Within dielectric-dependent range-separated hybrid r2SCAN, 1T-HfSe<sub>2</sub> (monolayer, free-standing), defect: H adatom (remark: a shallow level, mostly set by the cell's size; depends on the cell's size; one charge is never the lowest in HSE06 (negative U); such values missed their lab check) is found to have a (+/0) CTL above the VBM of 1.46 eV, a (+/0) CTL below the CBM of 0.59 eV and an ε(+1/0) vs. vacuum of -5.03 eV.
Within PBEsol on r2SCAN geometries, Ru interstitial in hydrogenated amorphous silicon (a-Si:H, 10 at.% H) (average of the lowest-energy sites of the cells) (remark: not checked against measurements; a learned potential made the glass; an electronic state is unsure; charge or spin leaves the guest in some cells; inside a band) is found to have a (2+/+) CTL above the VBM of -0.13 eV.
the N_O defect in a-In-Ga-O (In/Ga = 3/1) (at an O site with original In–O bond lengths of 2.15, 2.16, 2.17 and 2.21 Å) was studied in hybrid DFT (HSE06) (remark: a learned potential made the glass; not checked against measurements, and a related check on crystals missed; one site in one model; includes a lasting rearrangement of the glass), where its (+/−) CTL above the VBM equals 1.15 eV.
The point defect Cu<sub>i</sub> in zinc-blende CdS (space group F-43m, no. 216) was studied in HSE06 + a hydrogenic model with r2SCAN's band mass (remark: a lower state may be missing; less sure for a partly filled d or f shell; this method missed its lab check), where its (+/0) CTL above the VBM equals 2.08 eV and its (+/0) CTL below the CBM equals 0.03 eV.
Within DFT (r2SCAN), Tc on Ga's site in CuAu-type InGaAs2 (net spin 1 μB at charge +1 and 0 μB at charge 0) (remark: this method missed its lab check) is found to have a (+/0) CTL above the VBM of 0.19 eV and a (+/0) CTL below the CBM of 0.11 eV.
Within DD-RSH-CAM, the point defect Ta<sub>i</sub> in zinc-blende InP (space group F-43m, no. 216) (remark: a lower state may be missing; spin-orbit coupling matters here, and is left out; less sure for a partly filled d or f shell; a charge may not be stable; this method missed its lab check) is found to have a (4+/3+) CTL above the VBM of 0.65 eV, a (4+/3+) CTL below the CBM of 0.80 eV, a (3+/2+) CTL above the VBM of 0.66 eV and a (3+/2+) CTL below the CBM of 0.79 eV.
Within DD-RSH-CAM, Ge on W's site in 2H-WSe2 (space group P63/mmc) is found to have a (−/2−) CTL above the VBM of 0.89 eV and a (−/2−) CTL below the CBM of 0.62 eV.
A Sn<sub>Ga</sub>-v<sub>O</sub> pair in InGaZnO<sub>4</sub> (space group P2/m, no. 10) (cation-ordered phase, lowest-total-energy configuration at each defect charge) was studied in hybrid DFT (HSE06) (remark: the pair may not be bound; its two charges lie on unlike sites or axes; not checked against measurements), where its (3+/+) CTL above the VBM equals 1.15 eV, its pressure dependence of the (+3/+1) level above E<sub>V</sub>, d(E<sub>T</sub> − E<sub>V</sub>)/dP equals -54 meV/GPa and its d[E<sub>C</sub> − ε(+3/+1)]/dP equals 77 meV/GPa.